{"formula": "Ba2NBr", "sg": "No. 164", "xc": "r²SCAN+rVV10", "net spin moment [μB per atom]": 0.00}
{"formula": "LiBeB2N3", "sg": "No. 8", "xc": "at 0 K, PBE", "largest component of the clamped Pockels tensor [pm/V]": 6.33, "max. n³r^S [pm/V]": 55.1, "maximum clamped n³r/ε (ε along the applied field) [pm/V]": 7.38}